* NaAg3Sc4S8 (C2): r²SCAN r2SCAN λ_ep at a hole doping of 0.05 h⁺/atom 0.44, ω_log (r2SCAN, 0.05 holes/atom) 11.2 meV, r2SCAN superconducting transition temperature from anisotropic theory with 0.05 holes per atom 0.8 K, r2SCAN superconducting transition temperature at a doping of 0.05 holes per atom 0.7 K
* Ag2HgSnTe3S (Cm): r²SCAN r2SCAN λ_ep at a hole doping of 0.05 h⁺/atom 0.29, ω_log (r2SCAN, 0.05 holes/atom) 5.2 meV, r2SCAN superconducting transition temperature from anisotropic theory with 0.05 holes per atom 0.0 K, r2SCAN superconducting transition temperature at a doping of 0.05 holes per atom 0.0 K